| formula | space group | functional | volume per atom [A^3/atom] |
|---|---|---|---|
| CsKRbIrH6 | F-43m | r²SCAN | 17 |
| Mg3HgTe4 | P-43m | PBEsol+D3 | 33 |